Computed values

Crystal & Space group & Case & Theory & Shortest F–Al distance among the neighbors of F and of its initial site [Å] & Radial force constant for the shortest F–Al contact (counting Al atoms neighbouring F or its unrelaxed site) [eV/Å²] & Interatomic distance from F to its 2nd nearest Al among the neighbours of F and of its original site [Å] & F–Al bond-stretching force constant k (2nd closest Al among the neighbours of F and of its original site) [eV/Å²] & Shortest F–O distance among the neighbors of F and of its initial site [Å] & Radial force constant for the shortest F–O contact (counting O atoms neighbouring F or its unrelaxed site) [eV/Å²] \\
\hline
α-Al2O3 & R-3c & F on O's site, charge -1, F relaxed off the site, like an interstitial beside a vacancy & DFT-r2SCAN & 1.74 & 14.1 & 1.91 & 3.2 & 2.22 & 8.2 \\